Calculated properties

Q: What does TPSS give for hexagonal MoSSe (P6₃mc) (remark: doubtful: it includes the strain energy of another functional's geometry)?
A: The E_f is -0.8 eV atom⁻¹.

Task: estimate the r2SCAN result for orthorhombic NbO₅W (Amm2) (remark: doubtful: it includes the strain energy of another functional's geometry).
Answer: E_f -2.5 eV atom⁻¹